Calculated properties

With ωB97M-V//r2SCAN+rVV10, we obtain for H2 adsorbed on bare anatase TiO2(101) (coverage 0.86 per nm², intact) an E$_{ads}$ (negative for stable adsorption) of -0.17 eV.
With ωB97M-V//PBE0-D3(BJ), we obtain for the gas-phase reaction In(MeCp) → In + MeCp (remark: not checked against measurements; spin-orbit coupling is treated only roughly) a bond-breaking enthalpy at 298 K of 293.8 kJ mol⁻¹, a reaction free energy at 298 K and 1 bar of 253 kJ mol⁻¹, a reaction free energy at 500 K and 1 bar of 226 kJ mol⁻¹ and a reaction free energy at 700 K and 1 bar of 199 kJ mol⁻¹.
Calculations on Al(CH3)2 adsorbed on Mo(321) with rev-vdW-DF2 yield a smallest bond length between Al of the adsorbate and Mo of the surface of 2.69 angstrom, a smallest bond length between C of the adsorbate and Mo of the surface of 2.26 angstrom, a max. Al-C bond length (adsorbate) of 2.32 angstrom and a max. C-H bond length (adsorbate) of 1.12 angstrom.
With harmonic transition-state theory on r2SCAN+rVV10//rev-vdW-DF2, we obtain for the reaction Al(CH3CH(CH2)CH3)3* → Al(CH3CH(CH2)CH3)2* + CH3CH(CH2)CH3* on Al/Ni-terminated NiAl(110) precovered with 3.0 (Cp) per nm² (1.64 nm² cell) (remark: the same calculation in rev-vdW-DF2 missed its lab check on clean surfaces' barriers; it may split as it lands; the barrier may be too high, as the path starts above the reactants' lowest state; the saddle has no imaginary mode on a rigid slab; may be too fast, as any rise to the separated fragments isn't counted) a log10(k$_{1}$/s⁻¹), forward step, T = 200 °C of -9.0, a log10(k$_{1}$/s⁻¹), forward step, T = 300 °C of -5.6 and a log10(k$_{1}$/s⁻¹), forward step, T = 400 °C of -3.2.
With GGA-PBEsol, we obtain for scandium-doped wurtzite GaN (25% of cation sites) ((0001) film at 0% biaxial strain, one quasi-random Ga36Sc12N48 cell, single domain) (remark: not checked against measurements) a 33 component of the piezoelectric stress tensor e of 1.48 C/m², a 31 component of the piezoelectric stress tensor e of -0.51 C/m², a 15 component of the piezoelectric stress tensor e of -0.26 C/m² and an e31,f of -1.18 C/m².
With r²SCAN, we obtain for a C-on-O substitution (C$_\text{O}$) in bixbyite indium(III) oxide (charge +2, C1 symmetry, local vibrational mode: the 3rd highest of 3) a fraction of the mode's kinetic energy on one O atom 1.27 Å from the defect C atom of 0.41, a fraction of the mode's kinetic energy on one O atom 1.30 Å from the defect C atom of 0.40 and a fraction of the mode's kinetic energy localized on the defect's C atom of 0.18.
Calculations on a free-standing (100) film of 6 cation layers cut from polar orthorhombic (Pca21) HfO2 (polar axis c, with 2 × (O replaced by NH) on each face per 25 Å² cell) with r2SCAN+rVV10 (remark: not checked against measurements) yield a cation Bader charge averaged over cation layer 1 on both sides (layer 1 = outermost) of 2.50 e, a cation Bader charge averaged over cation layer 2 on both sides (layer 1 = outermost) of 2.63 e and a cation Bader charge averaged over cation layer 3 on both sides (layer 1 = outermost) of 2.66 e.
Calculations on BaRh2B2 [I4/mmm] (r2SCAN structure) with PBEsol + Boltzmann transport with a constant mean free path (remark: the same calculation in r2SCAN missed its lab check; the mean Hall coefficient's sign depends on the scattering that is assumed) yield a Hall carrier density at 295 K from the absolute value of the average Hall coefficient of 1.98 ×10²² cm⁻³ and a Hall mobility at 295 K divided by the mean free path in nm of 1.11 cm2/V·s.
With r2SCAN-D4//ωB97X-D3(BJ), we obtain for gaseous Mn(allyl) (name: (allyl)manganese) (remark: not checked against measurements) a VIE of 7.07 eV, an adiabatic ionization energy of 6.79 eV, an EA (vertical) of 0.44 eV, an adiabatic electron affinity (AEA) of 0.40 eV and an E(neutral) − E(anion) at the anion's equilibrium geometry of 0.82 eV.
With ωB97M-V//r2SCAN+rVV10, we obtain for the reaction NH3(g) + CH3* → NH2* + CH4(g) (exchange with a surface group; the molecule's H atom bonds to the surface group's C atom, and the rest of the molecule stays on the surface) at a surface Ga atom on H-precovered GaN(0001), reaction site excepted (H on three top atoms in four, a neighbouring Ga bears H, 1.05 nm² cell) (remark: not checked against measurements; includes a rearrangement after desorption) a desorption energy of the volatile product of -0.02 eV.
With r²SCAN, we obtain for an O atom (neighbours Ga at 1.85 Å (which has 3 O), Zn at 1.99 Å (4 O), In at 2.17 Å (5 O); 2.41 Å from the defect) at an O vacancy (charge 0; the missing O was bonded to 1 In, 2 Ga and 1 Zn; nearest metals Ga at 1.7 Å, Ga at 1.7 Å, Zn at 1.8 Å, In at 2.7 Å and Ga at 3.2 Å) in amorphous InGaZnO_x (In/Ga/Zn molar ratio 1/3/6) (remark: not checked against measurements; a learned potential made the glass; with the core hole its sign may differ) an initial-state O 1s core-level shift (CLS) from the mean O binding energy in the defect-free film of 0.27 eV and an O 1s BE shift (initial state only, same atom, defective minus pristine) of 0.18 eV.
Calculations on the first transition state in the aqueous oxidation of the Ge-Ge bond of GeH2F-GeH3 (a cluster model of germanium) by peracetic acid (3 further explicit waters, etchant at 1 mol/L, multistep oxidation; at this point: Ge-O forms and 2 H transfers) with ωB97M-V/SMD//B3LYP-D4 yield a Ge-Ge WBO (bond to leaving group) of 0.96, a partial charge on the central Ge from IAO population analysis of 0.73 e, an intrinsic atomic orbital (IAO) charge of the departing germanium of 0.24 e and a WBI of the forming Ge–O bond of 0.32.